| Formula | Space group | System | Functional | Remark | Result | experiment |
|---|---|---|---|---|---|---|
| Co-Pt compound CoPt3 | Pm-3m | (001) biaxial strain, ε = +3% | DFT-PBEsol | - | density of states within about 0.2 eV of the Fermi level 1.436 states/eV per atom; mean Fermi velocity 3.044 10⁵ m/s; spin polarisation near the Fermi level -42.84 %; largest spin moment on one atom 1.984 μB; energy relative to the unstrained cell 23.64 meV/atom; mean in-plane stress, positive in tension 8.304 GPa | unstrained CoPt3 (Cu3Au type, Pm-3m): ordered moment = 1.64 μB (for Co, atomically ordered) |
| CsO4I | I41/amd | - | DFT-HSE06 | - | energy of formation -0.63 eV/atom | - |
| half-Heusler TiCoAs | F-43m | pressurized to 16 GPa | DFT-PBEsol | - | lowest optical phonon at the zone centre (negative if imaginary) 294.2 cm⁻¹ | - |
| lithium cadmium aluminum telluride (LiCdAlTe3) | Cm | - | DFT-HSE06 | - | mean electron mass 0.21 m_e | - |
| Mg3ZnO4 | Pm-3m | -4.5% uniaxial strain along [111] | DFT-HSE06 | - | computed smallest direct gap 5.256 eV | - |
| Ba-Ir-Cu compound Ba2IrCu | R3m | (0001) biaxial strain, ε = -1.5% | DFT-PBEsol | - | volume 32.7 Å³/atom | - |
| ZrHfZn4 | F-43m | on the lattice of ZrTiZn4 | WC | - | density of states within about 0.2 eV of the Fermi level 1.181 states/eV per atom | - |
| magnesium nickel arsenide (Mg2Ni3As) | R-3m | - | SCAN | doubtful: it includes the strain energy of another functional's geometry | energy of formation -0.44 eV/atom | - |
| CaFeOSe | P21 | - | DFT-r2SCAN | - | energy of formation -1.83 eV/atom | - |
| palladium platinum silver sulfide (Pd3PtAg2S6) | P-3m1 | pressurized to 16 GPa | DFT-PBEsol | - | lowest optical phonon at the zone centre (negative if imaginary) 86.80 cm⁻¹ | - |
| Ba-Ni-Sn compound BaNiSn2 | R-3m | - | DFT-HSE06 | - | density of states within about 0.2 eV of the Fermi level 0.336 states/eV per atom; mean Fermi velocity 7.189 10⁵ m/s | - |
| BaCu2TiS3Se | P1 | - | PET-MAD-S 1.6 (machine-learned potential) | - | lowest optical phonon at the zone centre (negative if imaginary) 54.82 cm⁻¹ | - |
| ordered AgAl0.5Ga0.5S0.5Se1.5 | P1 | - | r2SCAN-L | - | volume 23.9 Å³/atom | - |
| Ga3B2NAs4 | R3m | - | MS2 | - | density of states within about 0.2 eV of the Fermi level 0.063 states/eV per atom | - |
| AlB2P2As | I-4m2 | +3% biaxial strain in the (100) plane, other dimensions held | TASK | - | computed band gap 1.16 eV | - |
| Ge3C | R-3m | (0001) biaxial strain, ε = +0.8% | MACE-MPA-0 (machine-learned potential) | without LO-TO splitting | top optical phonon 502 cm-1 | - |